Calculated properties

r2SCAN+rVV10 predicts that antimony tribromide (Pnma) has a quadrupole coupling eQV_zz of ¹²¹Sb of 8.98 mm/s.